Crystal  Symmetry  Case  Method  Remark  Formation energy for E<sub>F</sub> in the middle of the band gap [eV]
rhombohedral Ba1 C4 Mg3 O12  R32  magnesium vacancy (V<sub>Mg</sub>), in the growth regime where the defect forms most readily  r2SCAN with HSE06 band edges  further charges may be stable  -0.36
orthorhombic Ag2SO4  Fddd  N on O's site, in the growth that favours it most  r2SCAN with HSE06 band edges  -  3.52
MgSiP2  Pna21  As on Si's site, in the growth that favours it most  r2SCAN with HSE06 band edges  -  1.35
NdOCl  P4/nmm  interstitial O, in the growth that favours it most  r2SCAN with HSE06 band edges  -  2.63
α-MgAgSb  -  magnesium vacancy (V<sub>Mg</sub>), in the growth regime where the defect forms most readily  r2SCAN with HSE06 band edges  -  0.41
Sm2CoScO6  P21/c  Sc on Co's site, in the growth that favours it most  r2SCAN with HSE06 band edges  -  0.42
orthorhombic bismuth tungsten oxide Bi<sub>2</sub>W<sub>2</sub>O<sub>9</sub>  Pbcn  bismuth vacancy (V<sub>Bi</sub>), in the growth regime where the defect forms most readily  r2SCAN with HSE06 band edges  further charges may be stable  2.73
Sr6SeS5  C2/m  F on S's site, site 4h at 0 0.17 0.5, in the growth that favours it most  r2SCAN+rVV10 with HSE06 band edges  -  -0.40